Calculated properties

Compound; Space group; System; Functional; Remark; Result
Ge₇Si₆C₃; R3m; under 3 GPa pressure; r2SCAN; -; average volume per atom 17.0 Å³ per atom
Bi4SSeTe4; Cm; -; HSE06+D3(BJ); -; calculated band-gap energy 1.11 eV
BaZnPb₂; I4/mmm; +1% [110] uniaxial strain; r2SCAN; -; "lattice constant a 5.217 Å; cell parameter along the c axis 17.74 Å; calculated density 8.489 g/cc; mean nearest-neighbor separation 3.305 Å; shortest bond length from Ba to its first coordination sphere 3.279 Å; maximum first-shell Ba–neighbour separation r_max 3.807 Å"
Rb₂LiGaF₆; Fm-3m; using the K₂LiGaF₆ cell parameters; PET-MAD-S 1.6 (machine-learned potential); -; bulk modulus K 77 GPa
InAl₃BAs₅; R3m; -; PET-MAD-S 1.6 (machine-learned potential); -; ΔEf -0.30 eV/atom
Co₄Pt₃Mn₂; C2/m; -3.6% isotropic strain within the (001) plane; r2SCAN; doubtful; "strain energy 7.884 meV atom⁻¹; mean in-plane normal stress in the tension-positive convention -3.066 GPa"
AuAlS₂; I-42d; -; PET-OMat-S (machine-learned potential); without LO-TO splitting; maximum zone-center phonon frequency (no LO-TO splitting) 429 1/cm
TaZrCN; R-3m; -; TPSS; doubtful: it includes the strain energy of another functional's geometry; ΔEf -1.18 eV/atom
vanadium monosulfide (VS); Fm-3m; -; vdW-DF-cx; not the ground state; calculated band-gap energy 0.00 eV
MgLaAgSn₂; I-4m2; -; TPSS; -; N(E) within ~0.2 eV of EF 0.589 states/eV per atom
FePt2Pd6; C2/m; +3% shear strain between [001] and [010]; vdW-DF2; -; magnetization M 0.54 Bohr magnetons per atom
Ag₂ZrWO₆; R3; -; r2SCAN; -; electron effective mass m* 1.30 m_e
Sr2YScAg4Zn4; C2/m; -; PET-OMat-S (machine-learned potential); without LO-TO splitting; maximum zone-center phonon frequency (no LO-TO splitting) 181 1/cm
Ba₂ScNbO₆; Amm2; -4.5% isotropic strain within the (010) plane; mBJ; -; calculated band-gap energy 1.75 eV
thiourea (CH₄N₂S); P2₁/c; under 2 GPa pressure; HISS; -; electron effective mass m* 0.85 m_e
MgLaNi₂Bi₂; P-3m1; -; RPA@r²SCAN; -; ΔEf -0.45 eV/atom